DFT results

## BaSc$_{2}$F$_{8}$ (space group C2/m), mobile electrons
HSE06+SOC results
remark: The electrons are so heavy that they may hop rather than move in bands, which the calculation assumes
maximum PF/τ at room temperature: 13 ×10¹⁰ W/(m K² s)
maximum PF/τ at 600 K: 21 ×10¹⁰ W/(m K² s)
maximum PF/τ at 900 K: 24 ×10¹⁰ W/(m K² s)

## NaCl-type CsI, hole carriers
r2SCAN+SOC results
maximum PF/τ at room temperature: 22 ×10¹⁰ W/(m K² s)
maximum PF/τ at 600 K: 37 ×10¹⁰ W/(m K² s)
maximum PF/τ at 900 K: 39 ×10¹⁰ W/(m K² s)

## Sc$_{2}$(CN$_{2}$)$_{3}$ (space group C2/m), hole carriers
HSE06+SOC results
maximum PF/τ at room temperature: 8.5 ×10¹⁰ W/(m K² s)
maximum PF/τ at 600 K: 17 ×10¹⁰ W/(m K² s)
maximum PF/τ at 900 K: 25 ×10¹⁰ W/(m K² s)

## beta-TeO$_{2}$ (space group Pbca), hole carriers
r2SCAN+SOC results
maximum PF/τ at room temperature: 9.5 ×10¹⁰ W/(m K² s)
maximum PF/τ at 600 K: 28 ×10¹⁰ W/(m K² s)
maximum PF/τ at 900 K: 44 ×10¹⁰ W/(m K² s)

## MgHg2S3 (space group Imm2), holes
r2SCAN+SOC results
remark: The undoped crystal's own electrons and holes change the coefficient by 10 μV/K or more up to 10¹⁸ per cm³ at 900 K, and the second set's often at heavier doping and lower temperature too. Those values hang on the gap, and on giving electrons and holes the same relaxation time. r2SCAN usually makes a gap too narrow. HSE06 gives these bands a gap of 1.53 eV
maximum S²σ/τ at room temperature for abs(S) ≥ 100 μV/K: 12 ×10¹⁰ W/(m K² s)

## BaAu$_{2}$P$_{4}$ (space group Fddd), mobile electrons
r2SCAN+SOC results
remark: The undoped crystal's own electrons and holes change the coefficient by 10 μV/K or more up to 10¹⁹ per cm³ at 600 K and up to 10²⁰ at 900 K, and the second set's often at heavier doping and lower temperature too. Those values, of which some even have their sign reversed, hang on the gap, and on giving electrons and holes the same relaxation time. r2SCAN usually makes a gap too narrow. HSE06 gives these bands a gap of 0.75 eV
maximum PF/τ at room temperature: 15 ×10¹⁰ W/(m K² s)
maximum PF/τ at 600 K: 39 ×10¹⁰ W/(m K² s)
maximum PF/τ at 900 K: 57 ×10¹⁰ W/(m K² s)

## ordered CdTe$_{0.8}$S$_{0.2}$ (space group R3m), mobile electrons
r2SCAN+SOC results
remark: The undoped crystal's own electrons and holes change the coefficient by 10 μV/K or more up to 10¹⁸ per cm³ at 900 K, and the second set's often at heavier doping and lower temperature too. Those values hang on the gap, and on giving electrons and holes the same relaxation time. r2SCAN usually makes a gap too narrow. HSE06 gives these bands a gap of 0.84 eV
maximum PF/τ at room temperature: 1.2 ×10¹⁰ W/(m K² s)
maximum PF/τ at 600 K: 3.3 ×10¹⁰ W/(m K² s)
maximum PF/τ at 900 K: 5.6 ×10¹⁰ W/(m K² s)

## BaSeF$_{6}$ (space group R$\bar{3}$m), mobile electrons
r2SCAN+SOC results
maximum PF/τ at room temperature: 21 ×10¹⁰ W/(m K² s)
maximum PF/τ at 600 K: 33 ×10¹⁰ W/(m K² s)
maximum PF/τ at 900 K: 36 ×10¹⁰ W/(m K² s)

## K2Se2 (space group P-62m), holes
r2SCAN+SOC results
remark: The undoped crystal's own electrons and holes change the coefficient by 10 μV/K or more up to 10¹⁹ per cm³ at 900 K, and the second set's often at heavier doping and lower temperature too. Those values, of which some even have their sign reversed, hang on the gap, and on giving electrons and holes the same relaxation time. r2SCAN usually makes a gap too narrow. HSE06 gives these bands a gap of 1.54 eV
maximum PF/τ at room temperature: 6.0 ×10¹⁰ W/(m K² s)
maximum PF/τ at 600 K: 18 ×10¹⁰ W/(m K² s)
maximum PF/τ at 900 K: 31 ×10¹⁰ W/(m K² s)

## ZnGaAlTeSe3 (space group P1), holes
r2SCAN+SOC results
maximum PF/τ at room temperature: 11 ×10¹⁰ W/(m K² s)
maximum PF/τ at 600 K: 30 ×10¹⁰ W/(m K² s)
maximum PF/τ at 900 K: 46 ×10¹⁰ W/(m K² s)

## ε-VO(PO$_{4}$) (space group Cc), mobile electrons
HSE06+SOC results
maximum PF/τ at room temperature: 14 ×10¹⁰ W/(m K² s)
maximum PF/τ at 600 K: 26 ×10¹⁰ W/(m K² s)
maximum PF/τ at 900 K: 30 ×10¹⁰ W/(m K² s)

## orthorhombic SiAs$_{2}$ (space group Pbam), mobile electrons
r2SCAN+SOC results
maximum PF/τ at room temperature: 14 ×10¹⁰ W/(m K² s)
maximum PF/τ at 600 K: 41 ×10¹⁰ W/(m K² s)
maximum PF/τ at 900 K: 68 ×10¹⁰ W/(m K² s)

## B2 IrAl, mobile electrons
HSE06+SOC results
maximum PF/τ at room temperature: 0.30 ×10¹⁰ W/(m K² s)
maximum PF/τ at 600 K: 1.5 ×10¹⁰ W/(m K² s)
maximum PF/τ at 900 K: 4.0 ×10¹⁰ W/(m K² s)

## K$_{2}$B$_{12}$H$_{12}$ (space group Fm$\bar{3}$), hole carriers
HSE06+SOC results
remark: The holes are so heavy that they may hop rather than move in bands, which the calculation assumes
maximum PF/τ at room temperature: 15 ×10¹⁰ W/(m K² s)
maximum PF/τ at 600 K: 19 ×10¹⁰ W/(m K² s)
maximum PF/τ at 900 K: 22 ×10¹⁰ W/(m K² s)

## BaY$_{2}$O$_{4}$ (space group Pnma), hole carriers
r2SCAN+SOC results
maximum PF/τ at room temperature: 9.0 ×10¹⁰ W/(m K² s)
maximum PF/τ at 600 K: 15 ×10¹⁰ W/(m K² s)
maximum PF/τ at 900 K: 16 ×10¹⁰ W/(m K² s)

## ordered GeSe$_{1.5}$S$_{0.5}$ (space group Cm), hole carriers
r2SCAN+SOC results
maximum PF/τ at room temperature: 14 ×10¹⁰ W/(m K² s)
maximum PF/τ at 600 K: 29 ×10¹⁰ W/(m K² s)
maximum PF/τ at 900 K: 34 ×10¹⁰ W/(m K² s)